Relaxed structures from a DFT study of MoF6 adsorbed on bare AlN(10-10)

They can include metastable forms and reference structures, such as a clean host or a free molecule. Learned potentials proposed many of the starting structures, and made any amorphous part.

A slab (Al48F6MoN48), relaxed in r2SCAN+rVV10 with the first 48 atoms held:
103
Lattice="10.556 0 0 -4.6852 8.7729 0 0 0 30" pbc="T T F"
N 8.3 0.931 5.001
N 0.482 2.393 5
N 3.22 3.856 5
N 5.958 5.318 5
N -1.861 6.78 5
N 0.877 8.242 5
Al 1.306 0.851 5.201
Al 4.044 2.313 5.201
Al 6.782 3.775 5.202
Al -1.037 5.237 5.201
Al 1.701 6.699 5.201
Al 4.439 8.161 5.201
Al 6.656 0.716 5.763
N 3.024 0.928 5.84
Al -1.162 2.178 5.763
N 5.762 2.39 5.841
Al 1.576 3.64 5.763
N -2.057 3.853 5.841
Al 4.313 5.102 5.763
N 0.681 5.315 5.84
Al -3.505 6.564 5.763
N 3.419 6.777 5.84
Al -0.767 8.026 5.763
N -4.399 8.239 5.84
N 6.92 0.221 7.64
N -0.898 1.683 7.64
N 1.84 3.146 7.64
N 4.577 4.608 7.64
N -3.241 6.07 7.64
N -0.503 7.532 7.64
Al -0.009 0.019 7.68
Al 2.728 1.482 7.68
Al 5.466 2.944 7.681
Al -2.352 4.406 7.681
Al 0.386 5.868 7.68
Al 3.123 7.33 7.68
Al 5.277 0.003 8.512
N 1.644 0.218 8.535
Al 8.015 1.465 8.512
N 4.381 1.681 8.535
Al 0.197 2.927 8.512
N 7.119 3.143 8.536
Al 2.934 4.389 8.512
N -0.699 4.605 8.535
Al 5.673 5.851 8.512
N 2.038 6.067 8.535
Al -2.146 7.314 8.512
N 4.777 7.529 8.535
Al 1.375 0.733 10.337
N 8.288 0.948 10.301
Al 4.081 2.209 10.324
N 0.483 2.405 10.322
Al 6.837 3.67 10.326
N 3.2 3.897 10.349
Al -0.957 5.144 10.33
N 5.937 5.336 10.324
N -1.887 6.806 10.332
Al 4.49 8.055 10.327
N 0.871 8.244 10.325
Al 1.777 6.572 10.367
N -2.057 3.886 11.149
Al 6.644 0.744 11.163
N 3.012 0.955 11.212
Al -1.186 2.226 11.155
N 5.743 2.395 11.156
Al 1.543 3.66 11.243
Al 4.316 5.144 11.245
N 0.676 5.34 11.238
Al 7.016 6.564 11.228
Al -0.785 8.053 11.193
N 6.12 8.246 11.216
N 3.438 6.835 11.287
N 9.575 1.719 12.944
Al 0.035 0.126 12.954
N 6.915 0.271 13.006
Al 5.398 2.822 12.957
Al -2.187 4.375 12.969
N 4.595 4.552 13.033
N 7.348 6.003 13.019
N -0.495 7.474 13.038
Al 2.739 1.454 13.094
N 1.835 3.119 13.096
Al 0.426 5.799 13.132
Al 3.103 7.369 13.102
Al 5.212 0.081 13.669
N 7.022 3.315 13.747
Al 2.9 4.506 13.711
Al -2.231 7.389 13.664
N 1.633 0.173 13.768
N 4.387 1.62 13.847
Al 7.882 1.687 13.788
Al 0.128 2.909 13.916
N -0.64 4.53 13.876
N 2.098 6.084 13.878
Al 6.125 5.005 14.028
N 4.688 7.993 14.216
F 8.102 1.127 15.445
F 0.015 1.79 15.387
F 5.81 5.538 15.569
Mo 5.025 8.636 15.86
F -3.895 8.035 16.342
F 3.943 7.389 16.605
F 9.416 0.781 17.479

A slab (Al48F6MoN48), relaxed in r2SCAN+rVV10 with the first 48 atoms held:
103
Lattice="10.556 0 0 -4.6852 8.7729 0 0 0 30" pbc="T T F"
N 8.3 0.931 5.001
N 0.482 2.393 5
N 3.22 3.856 5
N 5.958 5.318 5
N -1.861 6.78 5
N 0.877 8.242 5
Al 1.306 0.851 5.201
Al 4.044 2.313 5.201
Al 6.782 3.775 5.202
Al -1.037 5.237 5.201
Al 1.701 6.699 5.201
Al 4.439 8.161 5.201
Al 6.656 0.716 5.763
N 3.024 0.928 5.84
Al -1.162 2.178 5.763
N 5.762 2.39 5.841
Al 1.576 3.64 5.763
N -2.057 3.853 5.841
Al 4.313 5.102 5.763
N 0.681 5.315 5.84
Al -3.505 6.564 5.763
N 3.419 6.777 5.84
Al -0.767 8.026 5.763
N -4.399 8.239 5.84
N 6.92 0.221 7.64
N -0.898 1.683 7.64
N 1.84 3.146 7.64
N 4.577 4.608 7.64
N -3.241 6.07 7.64
N -0.503 7.532 7.64
Al -0.009 0.019 7.68
Al 2.728 1.482 7.68
Al 5.466 2.944 7.681
Al -2.352 4.406 7.681
Al 0.386 5.868 7.68
Al 3.123 7.33 7.68
Al 5.277 0.003 8.512
N 1.644 0.218 8.535
Al 8.015 1.465 8.512
N 4.381 1.681 8.535
Al 0.197 2.927 8.512
N 7.119 3.143 8.536
Al 2.934 4.389 8.512
N -0.699 4.605 8.535
Al 5.673 5.851 8.512
N 2.038 6.067 8.535
Al -2.146 7.314 8.512
N 4.777 7.529 8.535
Al 1.338 0.738 10.295
N 8.29 0.961 10.341
Al 4.119 2.224 10.295
N 0.472 2.418 10.329
N 3.204 3.878 10.329
Al -0.993 5.113 10.344
N 5.938 5.343 10.341
Al 1.779 6.594 10.344
N -1.877 6.789 10.315
N 0.879 8.261 10.315
Al 6.827 3.658 10.362
Al 4.511 8.059 10.361
N 3.039 0.901 11.064
Al 6.629 0.733 11.218
Al -1.177 2.223 11.224
Al 1.536 3.714 11.188
N 8.463 3.871 11.222
Al 4.284 5.139 11.222
N 0.655 5.363 11.184
Al -3.505 6.597 11.218
N 3.424 6.818 11.221
Al -0.751 7.996 11.194
N 5.702 2.4 11.266
N -4.374 8.294 11.267
Al 2.733 1.461 12.715
N 6.9 0.23 13.032
N 1.869 3.091 12.991
N -3.237 6.091 13.032
N -0.519 7.56 13.018
N -0.863 1.664 13.067
Al 5.48 2.926 13.116
Al 8.207 4.383 13.1
N 4.572 4.567 13.067
Al 0.394 5.849 13.061
Al 3.142 7.315 13.098
Al -4.685 8.771 13.12
Al 7.958 1.565 13.708
Al 5.621 5.955 13.707
Al 0.151 3.048 13.832
Al 2.857 4.499 13.83
N -0.693 4.596 13.772
N 2.039 6.062 13.773
N 7.109 3.11 13.867
N 4.809 7.518 13.866
N 1.827 0.341 13.966
N 4.174 1.594 13.972
Al -2.09 7.238 13.969
Al 0.628 8.676 13.97
Mo 2.689 1.571 15.244
F 0.808 2.442 15.393
F 2.994 3.618 15.392
F -2.032 6.876 15.578
F 0.887 8.449 15.584
F 1.958 0.48 16.528
F 3.991 1.597 16.539

A slab (Al48F6MoN48), relaxed in r2SCAN+rVV10 with the first 48 atoms held:
103
Lattice="10.556 0 0 -4.6852 8.7729 0 0 0 30" pbc="T T F"
N 8.3 0.931 5.001
N 0.482 2.393 5
N 3.22 3.856 5
N 5.958 5.318 5
N -1.861 6.78 5
N 0.877 8.242 5
Al 1.306 0.851 5.201
Al 4.044 2.313 5.201
Al 6.782 3.775 5.202
Al -1.037 5.237 5.201
Al 1.701 6.699 5.201
Al 4.439 8.161 5.201
Al 6.656 0.716 5.763
N 3.024 0.928 5.84
Al -1.162 2.178 5.763
N 5.762 2.39 5.841
Al 1.576 3.64 5.763
N -2.057 3.853 5.841
Al 4.313 5.102 5.763
N 0.681 5.315 5.84
Al -3.505 6.564 5.763
N 3.419 6.777 5.84
Al -0.767 8.026 5.763
N -4.399 8.239 5.84
N 6.92 0.221 7.64
N -0.898 1.683 7.64
N 1.84 3.146 7.64
N 4.577 4.608 7.64
N -3.241 6.07 7.64
N -0.503 7.532 7.64
Al -0.009 0.019 7.68
Al 2.728 1.482 7.68
Al 5.466 2.944 7.681
Al -2.352 4.406 7.681
Al 0.386 5.868 7.68
Al 3.123 7.33 7.68
Al 5.277 0.003 8.512
N 1.644 0.218 8.535
Al 8.015 1.465 8.512
N 4.381 1.681 8.535
Al 0.197 2.927 8.512
N 7.119 3.143 8.536
Al 2.934 4.389 8.512
N -0.699 4.605 8.535
Al 5.673 5.851 8.512
N 2.038 6.067 8.535
Al -2.146 7.314 8.512
N 4.777 7.529 8.535
Al 1.372 0.761 10.327
N 8.282 0.958 10.311
Al 4.123 2.22 10.347
N 0.468 2.427 10.334
Al 6.832 3.66 10.32
Al -0.968 5.138 10.318
N 5.953 5.33 10.322
N -1.867 6.796 10.303
Al 4.465 8.043 10.321
N 0.866 8.255 10.317
N 3.202 3.886 10.358
Al 1.751 6.57 10.367
Al -3.536 6.641 11.148
N 6.13 8.271 11.118
Al 6.647 0.737 11.196
N 3.037 0.955 11.181
Al 9.388 2.173 11.232
N -2.058 3.869 11.191
Al 4.321 5.139 11.24
N 3.397 6.784 11.22
Al -0.783 8.046 11.192
N 5.784 2.437 11.267
Al 1.535 3.665 11.254
N 0.615 5.33 11.295
Al -2.421 4.55 12.834
N -3.244 6.203 12.944
Al 5.807 8.63 12.933
N 6.915 0.185 12.972
Al 2.874 1.478 12.996
N 9.639 1.578 12.985
N -0.552 7.553 13.02
Al 5.514 2.902 13.134
N 1.869 3.113 13.066
N 4.644 4.572 13.097
Al 0.356 5.891 13.145
Al 3.131 7.263 13.099
Al 5.249 0.069 13.723
N 1.521 0.441 13.749
Al 2.886 4.491 13.71
N 4.784 7.451 13.812
Al 8.082 1.257 13.926
N 4.458 1.644 13.879
Al 5.703 5.928 13.91
N 2.008 6.021 13.865
Al -2.246 7.57 13.918
Al 0.575 2.091 13.955
N 7.349 3.18 13.996
N -1.049 4.855 14.131
Mo -2.087 4.004 15.35
F 6.577 5.193 15.315
F -0.187 2.802 15.365
F 7.91 0.712 15.48
F -1.842 7.38 15.513
F 8.37 2.781 16.734
F -1.971 5.223 16.703

A slab (Al48F6MoN48), relaxed in r2SCAN+rVV10 with the first 48 atoms held:
103
Lattice="10.556 0 0 -4.6852 8.7729 0 0 0 30" pbc="T T F"
N 8.3 0.931 5.001
N 0.482 2.393 5
N 3.22 3.856 5
N 5.958 5.318 5
N -1.861 6.78 5
N 0.877 8.242 5
Al 1.306 0.851 5.201
Al 4.044 2.313 5.201
Al 6.782 3.775 5.202
Al -1.037 5.237 5.201
Al 1.701 6.699 5.201
Al 4.439 8.161 5.201
Al 6.656 0.716 5.763
N 3.024 0.928 5.84
Al -1.162 2.178 5.763
N 5.762 2.39 5.841
Al 1.576 3.64 5.763
N -2.057 3.853 5.841
Al 4.313 5.102 5.763
N 0.681 5.315 5.84
Al -3.505 6.564 5.763
N 3.419 6.777 5.84
Al -0.767 8.026 5.763
N -4.399 8.239 5.84
N 6.92 0.221 7.64
N -0.898 1.683 7.64
N 1.84 3.146 7.64
N 4.577 4.608 7.64
N -3.241 6.07 7.64
N -0.503 7.532 7.64
Al -0.009 0.019 7.68
Al 2.728 1.482 7.68
Al 5.466 2.944 7.681
Al -2.352 4.406 7.681
Al 0.386 5.868 7.68
Al 3.123 7.33 7.68
Al 5.277 0.003 8.512
N 1.644 0.218 8.535
Al 8.015 1.465 8.512
N 4.381 1.681 8.535
Al 0.197 2.927 8.512
N 7.119 3.143 8.536
Al 2.934 4.389 8.512
N -0.699 4.605 8.535
Al 5.673 5.851 8.512
N 2.038 6.067 8.535
Al -2.146 7.314 8.512
N 4.777 7.529 8.535
Al 1.364 0.74 10.344
N 8.296 0.955 10.326
Al 4.103 2.203 10.344
N 0.475 2.415 10.321
Al 6.84 3.66 10.344
N 3.205 3.873 10.321
Al -0.977 5.117 10.341
N 5.94 5.334 10.326
Al 1.767 6.583 10.341
N -1.873 6.795 10.322
Al 4.502 8.049 10.343
N 0.871 8.261 10.322
Al 6.642 0.755 11.174
N 3.012 0.95 11.208
Al -1.163 2.215 11.199
N 5.748 2.415 11.218
Al 1.561 3.667 11.213
N -2.07 3.874 11.212
Al 4.283 5.124 11.199
N 0.669 5.337 11.201
Al 7.026 6.598 11.174
N 3.408 6.8 11.212
Al -0.786 8.062 11.168
N -4.413 8.264 11.218
N 6.939 0.197 13.013
N -0.879 1.668 13.029
N 1.848 3.131 13.014
N 4.58 4.583 13.029
Al 0.406 5.829 13.047
N 7.325 6.041 13.014
N -0.487 7.502 13.006
Al 2.738 1.463 13.07
Al 5.481 2.92 13.093
Al 8.212 4.364 13.069
Al 3.154 7.3 13.069
Al 5.872 8.767 13.093
Al 5.219 0.111 13.64
Al -2.203 7.422 13.64
Al 7.963 1.579 13.656
Al 5.607 5.958 13.656
N 1.661 0.192 13.829
N 4.393 1.651 13.829
Al 0.178 2.983 13.824
Al 2.898 4.436 13.824
N -0.681 4.57 13.783
N 2.058 6.033 13.783
N 7.131 3.121 13.856
N 4.787 7.507 13.856
F 0.529 2.573 15.558
F 3.044 3.916 15.558
F 2.695 1.544 16.508
F 1.013 4.694 16.917
Mo 1.871 3.085 16.99
F 3.095 3.597 18.25
F 0.766 2.353 18.25

A slab (Al48F6MoN48), relaxed in r2SCAN+rVV10 with the first 48 atoms held:
103
Lattice="10.556 0 0 -4.6852 8.7729 0 0 0 30" pbc="T T F"
N 8.3 0.931 5.001
N 0.482 2.393 5
N 3.22 3.856 5
N 5.958 5.318 5
N -1.861 6.78 5
N 0.877 8.242 5
Al 1.306 0.851 5.201
Al 4.044 2.313 5.201
Al 6.782 3.775 5.202
Al -1.037 5.237 5.201
Al 1.701 6.699 5.201
Al 4.439 8.161 5.201
Al 6.656 0.716 5.763
N 3.024 0.928 5.84
Al -1.162 2.178 5.763
N 5.762 2.39 5.841
Al 1.576 3.64 5.763
N -2.057 3.853 5.841
Al 4.313 5.102 5.763
N 0.681 5.315 5.84
Al -3.505 6.564 5.763
N 3.419 6.777 5.84
Al -0.767 8.026 5.763
N -4.399 8.239 5.84
N 6.92 0.221 7.64
N -0.898 1.683 7.64
N 1.84 3.146 7.64
N 4.577 4.608 7.64
N -3.241 6.07 7.64
N -0.503 7.532 7.64
Al -0.009 0.019 7.68
Al 2.728 1.482 7.68
Al 5.466 2.944 7.681
Al -2.352 4.406 7.681
Al 0.386 5.868 7.68
Al 3.123 7.33 7.68
Al 5.277 0.003 8.512
N 1.644 0.218 8.535
Al 8.015 1.465 8.512
N 4.381 1.681 8.535
Al 0.197 2.927 8.512
N 7.119 3.143 8.536
Al 2.934 4.389 8.512
N -0.699 4.605 8.535
Al 5.673 5.851 8.512
N 2.038 6.067 8.535
Al -2.146 7.314 8.512
N 4.777 7.529 8.535
Al 1.372 0.734 10.341
N 8.288 0.947 10.322
Al 4.107 2.2 10.344
N 0.476 2.412 10.322
Al 6.84 3.665 10.345
N 3.216 3.88 10.326
Al -0.978 5.128 10.344
N 5.951 5.34 10.321
Al 1.759 6.584 10.344
N -1.875 6.798 10.321
Al 4.499 8.041 10.34
N 0.859 8.259 10.326
Al 6.631 0.749 11.174
N 3.013 0.952 11.212
Al -1.182 2.214 11.168
N 5.748 2.415 11.218
Al 1.561 3.679 11.174
N -2.068 3.875 11.209
Al 4.312 5.139 11.199
N 0.668 5.34 11.218
Al -3.519 6.591 11.213
N 3.405 6.799 11.212
Al -0.798 8.048 11.199
N -4.411 8.261 11.201
N 6.929 0.193 13.013
N -0.882 1.653 13.006
N 1.858 3.122 13.014
N 4.596 4.592 13.029
N -3.233 6.055 13.014
N -0.501 7.508 13.029
Al -4.674 8.754 13.047
Al 2.759 1.451 13.069
Al 5.477 2.918 13.093
Al -2.343 4.388 13.07
Al 0.401 5.845 13.093
Al 3.131 7.288 13.068
Al 7.957 1.573 13.64
Al 0.139 3.036 13.64
Al 5.212 0.11 13.656
Al 2.882 4.503 13.656
N 1.662 0.184 13.783
N 7.137 3.117 13.829
N -0.687 4.576 13.829
Al 5.654 5.907 13.824
Al -2.182 7.36 13.824
N 4.794 7.494 13.783
N 4.392 1.659 13.856
N 2.051 6.046 13.856
F 6.004 5.497 15.558
F -2.036 6.841 15.558
F -2.386 4.469 16.506
F -4.068 7.618 16.915
Mo -3.209 6.01 16.99
F 6.243 5.276 18.25
F -1.985 6.522 18.249

A slab (Al48F6MoN48), relaxed in r2SCAN+rVV10 with the first 48 atoms held:
103
Lattice="10.556 0 0 -4.6852 8.7729 0 0 0 30" pbc="T T F"
N 8.3 0.931 5.001
N 0.482 2.393 5
N 3.22 3.856 5
N 5.958 5.318 5
N -1.861 6.78 5
N 0.877 8.242 5
Al 1.306 0.851 5.201
Al 4.044 2.313 5.201
Al 6.782 3.775 5.202
Al -1.037 5.237 5.201
Al 1.701 6.699 5.201
Al 4.439 8.161 5.201
Al 6.656 0.716 5.763
N 3.024 0.928 5.84
Al -1.162 2.178 5.763
N 5.762 2.39 5.841
Al 1.576 3.64 5.763
N -2.057 3.853 5.841
Al 4.313 5.102 5.763
N 0.681 5.315 5.84
Al -3.505 6.564 5.763
N 3.419 6.777 5.84
Al -0.767 8.026 5.763
N -4.399 8.239 5.84
N 6.92 0.221 7.64
N -0.898 1.683 7.64
N 1.84 3.146 7.64
N 4.577 4.608 7.64
N -3.241 6.07 7.64
N -0.503 7.532 7.64
Al -0.009 0.019 7.68
Al 2.728 1.482 7.68
Al 5.466 2.944 7.681
Al -2.352 4.406 7.681
Al 0.386 5.868 7.68
Al 3.123 7.33 7.68
Al 5.277 0.003 8.512
N 1.644 0.218 8.535
Al 8.015 1.465 8.512
N 4.381 1.681 8.535
Al 0.197 2.927 8.512
N 7.119 3.143 8.536
Al 2.934 4.389 8.512
N -0.699 4.605 8.535
Al 5.673 5.851 8.512
N 2.038 6.067 8.535
Al -2.146 7.314 8.512
N 4.777 7.529 8.535
Al 1.365 0.741 10.344
N 8.293 0.953 10.321
Al 4.102 2.198 10.344
N 0.468 2.411 10.321
Al 6.841 3.655 10.341
N 3.202 3.872 10.326
Al -0.97 5.121 10.341
N 5.946 5.333 10.322
Al 1.764 6.587 10.343
N -1.867 6.798 10.322
Al 4.497 8.051 10.344
N 0.873 8.266 10.326
Al 6.655 0.753 11.199
N 3.011 0.953 11.218
Al -1.176 2.204 11.213
N 5.748 2.412 11.212
Al 1.545 3.662 11.199
N -2.068 3.875 11.202
Al 4.288 5.136 11.174
N 0.67 5.338 11.212
Al -3.524 6.601 11.168
N 3.405 6.802 11.218
Al -0.781 8.066 11.174
N -4.411 8.261 11.208
N 6.939 0.206 13.029
N -0.89 1.669 13.014
N 1.842 3.121 13.029
Al -2.332 4.367 13.048
N 4.587 4.579 13.013
N -3.225 6.04 13.006
N -0.485 7.508 13.013
Al 0 0.002 13.07
Al 2.743 1.459 13.093
Al 5.474 2.902 13.069
Al 0.416 5.838 13.068
Al 3.134 7.305 13.093
Al 5.615 5.96 13.639
Al -2.204 7.422 13.639
Al 5.225 0.117 13.655
Al 2.869 4.496 13.655
N 1.655 0.19 13.829
Al 7.996 1.521 13.823
Al 0.161 2.974 13.824
N 7.137 3.108 13.783
N -0.68 4.571 13.783
N 4.794 7.503 13.829
N 4.393 1.659 13.856
N 2.05 6.045 13.856
F 8.347 1.111 15.558
F 0.306 2.454 15.558
F -0.043 0.082 16.505
F -1.725 3.231 16.918
Mo -0.866 1.622 16.99
F 8.586 0.888 18.249
F 0.359 2.132 18.249

A slab (Al48F6MoN48), relaxed in r2SCAN+rVV10 with the first 48 atoms held:
103
Lattice="10.556 0 0 -4.6852 8.7729 0 0 0 30" pbc="T T F"
N 8.3 0.931 5.001
N 0.482 2.393 5
N 3.22 3.856 5
N 5.958 5.318 5
N -1.861 6.78 5
N 0.877 8.242 5
Al 1.306 0.851 5.201
Al 4.044 2.313 5.201
Al 6.782 3.775 5.202
Al -1.037 5.237 5.201
Al 1.701 6.699 5.201
Al 4.439 8.161 5.201
Al 6.656 0.716 5.763
N 3.024 0.928 5.84
Al -1.162 2.178 5.763
N 5.762 2.39 5.841
Al 1.576 3.64 5.763
N -2.057 3.853 5.841
Al 4.313 5.102 5.763
N 0.681 5.315 5.84
Al -3.505 6.564 5.763
N 3.419 6.777 5.84
Al -0.767 8.026 5.763
N -4.399 8.239 5.84
N 6.92 0.221 7.64
N -0.898 1.683 7.64
N 1.84 3.146 7.64
N 4.577 4.608 7.64
N -3.241 6.07 7.64
N -0.503 7.532 7.64
Al -0.009 0.019 7.68
Al 2.728 1.482 7.68
Al 5.466 2.944 7.681
Al -2.352 4.406 7.681
Al 0.386 5.868 7.68
Al 3.123 7.33 7.68
Al 5.277 0.003 8.512
N 1.644 0.218 8.535
Al 8.015 1.465 8.512
N 4.381 1.681 8.535
Al 0.197 2.927 8.512
N 7.119 3.143 8.536
Al 2.934 4.389 8.512
N -0.699 4.605 8.535
Al 5.673 5.851 8.512
N 2.038 6.067 8.535
Al -2.146 7.314 8.512
N 4.777 7.529 8.535
Al 1.346 0.738 10.325
N 8.284 0.967 10.342
Al 4.122 2.24 10.329
N 0.461 2.41 10.317
N 3.206 3.894 10.335
Al -1.009 5.122 10.295
Al 1.785 6.603 10.292
N -1.872 6.799 10.318
Al 4.484 8.046 10.342
N 0.87 8.262 10.32
Al 6.85 3.665 10.374
N 5.946 5.332 10.353
N 3.004 0.986 11.148
N 0.677 5.299 11.099
Al -0.816 8.119 11.138
Al 6.622 0.764 11.226
Al -1.154 2.215 11.248
N 5.745 2.438 11.241
Al 1.57 3.61 11.227
Al -3.513 6.577 11.245
N 3.374 6.79 11.238
N 6.147 8.232 11.17
N -2.031 3.919 11.291
Al 4.3 5.122 11.275
Al 0.325 6.027 12.675
N -0.559 7.614 12.942
N 6.917 0.193 13.045
Al 2.865 1.456 12.977
N 9.695 1.6 13.01
N 1.84 3.09 13.027
Al 5.813 8.631 12.982
Al 8.155 4.426 13.127
N 4.517 4.612 13.115
N -3.214 6.125 13.098
Al 3.165 7.337 13.064
Al 5.483 2.941 13.154
Al 8.008 1.548 13.697
N 1.566 0.366 13.805
N 7.186 3.103 13.836
N 1.84 6.083 13.812
N 4.753 7.478 13.844
Al 5.242 0.094 13.873
N 4.409 1.664 13.867
Al 2.853 4.352 13.894
Al -2.219 7.506 13.915
Al 0.623 2.064 14.049
Al 5.622 5.904 14.031
N -0.562 4.929 14.081
Mo 0.495 5.793 15.175
F -1.428 6.926 15.405
F 0.823 7.895 15.375
F 2.14 4.427 15.537
F 0.171 2.571 15.564
F 5.924 5.39 15.585
F 0.301 5.415 16.95

A slab (Al48F6MoN48, net moment 2 μB), relaxed in r2SCAN+rVV10 with the first 48 atoms held:
103
Lattice="10.556 0 0 -4.6852 8.7729 0 0 0 30" pbc="T T F"
N 8.3 0.931 5.001
N 0.482 2.393 5
N 3.22 3.856 5
N 5.958 5.318 5
N -1.861 6.78 5
N 0.877 8.242 5
Al 1.306 0.851 5.201
Al 4.044 2.313 5.201
Al 6.782 3.775 5.202
Al -1.037 5.237 5.201
Al 1.701 6.699 5.201
Al 4.439 8.161 5.201
Al 6.656 0.716 5.763
N 3.024 0.928 5.84
Al -1.162 2.178 5.763
N 5.762 2.39 5.841
Al 1.576 3.64 5.763
N -2.057 3.853 5.841
Al 4.313 5.102 5.763
N 0.681 5.315 5.84
Al -3.505 6.564 5.763
N 3.419 6.777 5.84
Al -0.767 8.026 5.763
N -4.399 8.239 5.84
N 6.92 0.221 7.64
N -0.898 1.683 7.64
N 1.84 3.146 7.64
N 4.577 4.608 7.64
N -3.241 6.07 7.64
N -0.503 7.532 7.64
Al -0.009 0.019 7.68
Al 2.728 1.482 7.68
Al 5.466 2.944 7.681
Al -2.352 4.406 7.681
Al 0.386 5.868 7.68
Al 3.123 7.33 7.68
Al 5.277 0.003 8.512
N 1.644 0.218 8.535
Al 8.015 1.465 8.512
N 4.381 1.681 8.535
Al 0.197 2.927 8.512
N 7.119 3.143 8.536
Al 2.934 4.389 8.512
N -0.699 4.605 8.535
Al 5.673 5.851 8.512
N 2.038 6.067 8.535
Al -2.146 7.314 8.512
N 4.777 7.529 8.535
Al 1.363 0.74 10.343
N 8.296 0.955 10.328
Al 4.104 2.204 10.343
N 0.474 2.415 10.322
Al 6.84 3.66 10.345
N 3.206 3.875 10.322
Al -0.977 5.118 10.334
N 5.94 5.335 10.328
Al 1.767 6.583 10.334
N -1.873 6.795 10.323
Al 4.502 8.049 10.344
N 0.871 8.261 10.323
Al 6.641 0.757 11.176
N 3.011 0.952 11.203
Al -1.162 2.213 11.204
N 5.75 2.417 11.217
Al 1.564 3.662 11.213
N -2.065 3.878 11.221
Al 4.284 5.121 11.204
N 0.67 5.335 11.191
Al 7.025 6.6 11.176
N 3.403 6.798 11.22
Al -0.789 8.067 11.165
N 6.141 8.264 11.217
N 6.934 0.198 13.022
N -0.883 1.669 13.03
N 1.849 3.129 13.014
N 4.581 4.587 13.03
Al 0.405 5.831 13
N -3.229 6.045 13.022
N -0.486 7.5 13.006
Al 2.738 1.463 13.069
Al 5.482 2.92 13.094
Al 8.192 4.363 13.074
Al 3.166 7.316 13.073
Al 5.872 8.765 13.094
Al 5.208 0.126 13.636
Al -2.209 7.439 13.636
Al 7.96 1.582 13.664
N -0.666 4.556 13.75
N 2.06 6.012 13.749
Al 5.606 5.962 13.664
N 1.656 0.202 13.828
N 4.388 1.661 13.828
Al 0.198 2.949 13.847
Al 2.916 4.401 13.847
N 7.128 3.122 13.864
N 4.789 7.51 13.864
F 0.474 2.577 15.567
F 3.071 3.964 15.567
F 2.667 1.597 16.563
F 0.988 4.741 16.871
Mo 1.843 3.139 17.027
F 0.713 2.43 18.291
F 3.06 3.684 18.291
